Computed values

elemental ruthenium (Ru) (Fm-3m, No. 225), stretched along [110], otherwise unconstrained / r²SCAN (remark: past the first instability in r2SCAN) / strain energy (at 5% tensile strain): 46.1 meV/atom / strain energy (at 7.5% tensile strain): 97.5 meV/atom / strain energy (at 10% tensile strain): 162.1 meV/atom / strain energy (at 12.5% tensile strain): 235.5 meV/atom / strain energy (at 15% tensile strain): 313.2 meV/atom / strain energy (at 17.5% tensile strain): 390.3 meV/atom
gas-phase conversion of Al(CH3)I2 to AlI3 via protonolysis by HI with release of CH4 / CCSD(T)//ωB97X-D3(BJ) (remark: the same calculation in ωB97M-V missed its lab check on activation energies; its basis overbinds saddles with such heavy atoms, so the barrier is probably too low) / activation enthalpy at 298 K (from separated reactants, singlet path): 23.3 kJ/mol
hydroxylated h-La2O3(0001) with 10.0 OH/nm², reaction O-TiCl3* + H2O → O-TiCl2(OH)* + HCl (co-reactant's ligand exchange; following O-H* + TiCl4 → O-TiCl3* + HCl; the grafted Ti is bonded to one O and two OH of the surface), slab model with a 1.20 nm² lateral cell / ωB97M-V//r2SCAN+rVV10 (remark: r2SCAN+rVV10 missed its lab check on barriers; the barrier may be largely the molecule's release from another site) / activation barrier (from the adsorbed state): 0.90 eV / transition-state energy (relative to the separated reactants): -0.01 eV / reverse barrier (from an intermediate): 0.84 eV / overall barrier (largest rise from any state to a later one, desorption included): 1.42 eV
low-density a-InGaZnO4 (ρ = 5.53 g/cm³), Zn atom (bonded to 5 O; 3.84 Å from the defect) at two interstitial H from a split H2 (charge 0; as one H on metal and a hydroxyl; the metals nearest to either H are Zn at 1.6 Å, Ga at 2.4 Å, Zn at 2.5 Å, Ga at 2.6 Å and Zn at 2.7 Å) / LAK on r2SCAN geometries (remark: such values missed their lab check; a learned potential made the glass) / quadrupole coupling C_Q of ⁶⁷Zn: -20.9 MHz
zincblende gallium monophosphide, Rh_Ga, total magnetization (μB): 2 for q = 0, 3 for q = -1, metastable minimum for q = 0 / HSE06 (remark: from an extrapolated curve; such barriers missed their lab check, and real ones can be far lower) / classical capture barrier from the configuration-coordinate curves (electron capture at charge 0): 2.01 eV / classical capture barrier from the configuration-coordinate curves (hole capture at charge -1): 0.85 eV
O-deficient Sr-doped monoclinic Hf0.5Zr0.5O2 (P21/c), 3.12% of cations replaced by Sr, 1.56% of O sites vacant to balance the dopant and 3.12% more vacant and uncompensated, no applied stress, one SQS realization with cell contents Zr16Hf15SrO61 / r2SCAN+rVV10 (remark: not checked against measurements) / shortest edge of the pseudocubic cell: 5.110 Å / middle edge of the pseudocubic cell: 5.217 Å / longest edge of the pseudocubic cell: 5.266 Å
Nb5 cluster on Ir(111), lowest-energy geometry found, no chemical reaction with the support / PBEsol (remark: the same calculation in r2SCAN+rVV10 missed its lab check) / binding energy per atom against isolated adatoms (positive if bound): -0.27 eV / energy to detach one atom as an isolated adatom: -0.15 eV / energy per atom relative to the bulk metal: 0.19 eV / energy to split into adsorbed clusters of 3 and 2 atoms: 0.04 eV
substitutional boron on an tantalum site in a-Ta39Al14N47, avg. over sites / PBEsol on r2SCAN geometries (remark: not checked against measurements; a learned potential made the glass) / substitution energy (against bulk B and bulk Ta): 1.94 eV
gas-phase conversion of VOCl3 to VO(CH3O)Cl2 via protonolysis by CH3OH with release of HCl / transition-state theory with Eckart tunneling on CCSD(T)//ωB97X-D3(BJ) (remark: the same calculation in ωB97M-V missed its lab check on rates; its basis overbinds saddles with such heavy atoms, so the barrier is probably too low) / log10 of the rate constant in cm³ molecule⁻¹ s⁻¹ (100 °C, high-pressure limit): -19.5 / log10 of the rate constant in cm³ molecule⁻¹ s⁻¹ (200 °C, high-pressure limit): -18.3 / log10 of the rate constant in cm³ molecule⁻¹ s⁻¹ (300 °C, high-pressure limit): -17.6 / log10 of the rate constant in cm³ molecule⁻¹ s⁻¹ (400 °C, high-pressure limit): -17.0
bare wurtzite ZnO(10-10), N atom (in C4H10N; bonded to 2 C, and to 2 Zn of the surface) of the adsorbed product of the step SiH2(NEt2)2 → SiH2(NEt2)* + NEt2*, coverage 0.75 per nm² / r2SCAN ΔSCF on r2SCAN+rVV10 geometries (remark: its lab check passed, but had no case like this; the product may have lower forms) / core-level N 1s binding energy (from the vacuum level of the adsorbate-free surface, calibrated to one measured line): 403.13 eV
gas-phase conversion of TaHCl4 to TaH2Cl3 via protonolysis by H2 with release of HCl / transition-state theory with Eckart tunneling on PW6B95-D3(BJ)//ωB97X-D3(BJ) (remark: the same calculation in ωB97M-V missed its lab check on rates) / log10 of the rate constant in cm³ molecule⁻¹ s⁻¹ (100 °C, high-pressure limit): -31.3 / log10 of the rate constant in cm³ molecule⁻¹ s⁻¹ (200 °C, high-pressure limit): -27.1 / log10 of the rate constant in cm³ molecule⁻¹ s⁻¹ (300 °C, high-pressure limit): -24.4 / log10 of the rate constant in cm³ molecule⁻¹ s⁻¹ (400 °C, high-pressure limit): -22.5
nickel monosilicide (NiSi) (Pnma, No. 62), germanium–carbon pair, where germanium replaces silicon and carbon is displaced from the center of a vacant nickel site,, isostructural with MnP, 96 atomic sites per supercell / RPBE on rescaled r2SCAN geometries (remark: not checked against measurements; may include binding to the vacancy beside C) / binding energy (of the most stable configuration found, positive if they attract): 0.150 eV